Simulation summary

crystal, symmetry, theory, result, observed
hexagonal Lu3Pd3Ge2Si, P-62m, PBE, cell volume per atom 18.4 Å3/atom, -
WOCl2, P63/m, r2SCAN+rVV10, cell volume per atom 24.5 Å3/atom, -
hexagonal Ra3CoO5, P63mc, r2SCAN+U, cell volume per atom 19.2 Å3/atom, -
tetragonal Cr2ReO6, P42/mnm, PBE, magnetization M 0.11 μB/atom, -
LiYSe2, R-3m, r2SCAN+rVV10, ΔE for loss of solid elemental Se 3.06 eV per Se atom; first-step mass loss due to Se release 6.2 %, -
AgRhP2Se6, C2/c, r2SCAN+rVV10, magnetization M 0.00 μB/atom, -
Sr(ClO3)2, Fdd2, DD-r2SCANH with spin-orbit coupling, excess of the smallest direct bandgap over the fundamental bandgap at the DD-r2SCANH level 0.14 eV, -
enargite Cu3AsS4, -, PBE, magnetization M 0.00 μB/atom, -
monoclinic VClF2, Cc, r2SCAN+U, largest atom-resolved magnetic moment 1.52 μB; magnetic polarization J 0.36 T; magnetic energy difference ΔE = E_other − E_FM (lowest-energy other order) 0.6 meV per magnetic atom, -
tetragonal TiMnAu, P4/nmm, r2SCAN, cell volume per atom 16.2 Å3/atom, -
tetragonal TiCoBe2Ge, I4/mmm, r2SCAN, magnetization M 0.00 μB/atom, -
tetragonal CuMg2O2Cl2, I4/mmm, r2SCAN, magnetization M 0.00 μB/atom, -
Y2SnSe5, Pbam, r2SCAN+rVV10, magnetization M 0.00 μB/atom, -
orthorhombic Cu2CoO3, Pmmn, r2SCAN+U+rVV10, magnetization M 0.00 μB/atom, -
chalcopyrite copper indium selenide, -, r2SCAN+rVV10, mass per unit volume 5.77 g cm⁻³; energy relative to competing phases -32 meV atom⁻¹; cohesive energy E_c 3.58 eV atom⁻¹, "density = 5.65 g/cm³ (chalcopyrite), cohesive energy = 3.239 eV per atom (heat of atomization)"
CsTi3Bi5, P6/mmm, r2SCAN, mass per unit volume 7.72 g cm⁻³; cohesive energy E_c 3.29 eV atom⁻¹; density of states at the Fermi level 0.53 per eV per atom, -